Computed values

formula; space group; case; method; remark; result
(101)-oriented tetragonal NbAu4 surface; I4/mmm, #139; 8.6 Å film; HSE06; doubtful: it includes the strain energy of another functional's geometry; surface energy γ 1.4 J m-2
Pt2OCl2; I41/amd; -; PBEsol; -; calculated band-gap energy 1.0 eV
monoclinic CsKMgPb; P21/m, #11; Li_Mg, 1 in 8; B1WC; doubtful: the result may have an error that comes from the set-up or the analysis; max. atomic spin moment m_s 0.146 μB
trigonal LaPtSn; P31m, #157; neutral V_Sn, 27-atom cell; r2SCAN; -; "mean outward NN displacement Δr around the defect 0.010 Å; largest atomic shift in the host crystal 0.221 Å"
(0001)-oriented rhombohedral RhPd3As8 surface; R-3, #148; 3.5 Å film; PBEsol; -; surface energy γ 0.8 J m-2
(100)-oriented marcasite FeS2 surface; -; 4.4 Å film; r2SCAN; -; "average distance from each atom to its closest neighbor 2.119 Å; film thickness measured between the outermost atomic centers 3.873 Å; min. internuclear distance 2.098 Å"
monoclinic Ge2TeS2; Cc, #9; neutral S_Te, 30-atom cell, from the pure elements; vdW-DF-C09; doubtful: it includes the strain energy of another functional's geometry; formation energy E_f -0.7 eV
Ba2NF; R-3m; (10-10) surface, 8.0 Å film; r2SCAN; -; work function φ 1.7 eV